Calculated properties

| Compound | System | Theory | Remark | Hf 4f7/2 binding energy shift relative to the substrate peak [eV] | Initial-state term of ΔEB(Hf 4f7/2) relative to the substrate line [eV] | Hf 4f7/2 final-state shift vs. the substrate line [eV] |
|---|---|---|---|---|---|---|
| pristine monoclinic HfO2(-111) | surface Hf atom (bonded to 6 O, and to F of the adsorbate; 1.3 Å below the adsorbate-free surface's top heavy atom) beside reacted SiMe3F (split into C3H9Si (on O) and F (on Hf)), at a coverage of 0.76/nm² | r2SCAN ΔSCF on r2SCAN+rVV10 geometries | its lab check passed, but had no case like this; other products may be lower; less sure for a transition metal in a compound | 0.09 | -0.08 | 0.17 |